First-principles data

the reactant complex of the gas-phase ligand exchange MoF6 + SiH3N(CH3)2 → Mo(N(CH3)2)F5 + SiH3F, singlet | r2SCAN-D4//ωB97X-D3(BJ) (remark: not checked against measurements) | H(298 K) − ΣH(free reactants, 298 K) -37.5 kJ mol⁻¹